Calculated properties

| crystal | theory | ΔE<sub>f</sub> referenced to the same atom in the Si crystal [eV] |
|---|---|---|
| Si hopping along Si⁰-Si²⁺-O at a rough Si(001)/SiO2 interface (entry 30: Si-Si 2.35 Å, Si-O-Si 144°) | r2SCAN (CP2K, on a learned potential's structure) | 4.75 |